DFT results

When a molybdenum-for-tungsten substitution (MoW) (10-fold site) in WAl4 (space group #8) (1 of 6 replaced) is calculated with PET-OMat-S (machine-learned potential), the substitution energy is -0.54 eV.

When a platinum-for-palladium substitution (PtPd) in Co5Pd (space group #164) (12.5% Pt-doped) is calculated with PBEsol, the density of states within about 0.4 eV of the Fermi level is 0.987 states/eV per atom, the spin polarisation near the Fermi level is -48.85 %, the net spin moment of the cell is 67.44 μB and the largest spin moment on one atom is 1.830 μB.

When a neutral iodine-on-tellurium antisite (ITe) in HfTeHI (space group #160) (28 atoms per supercell) is calculated with r2SCAN+D3(BJ), the calculated widest gap near the Fermi level is 1.732 eV and the calculated gap between filled and empty levels is 0.000 eV.

We ran HSE06 on HgP2 (space group #96) and found that its calculated widest gap near the Fermi level is 1.837 eV and its calculated gap between filled and empty levels is 1.837 eV.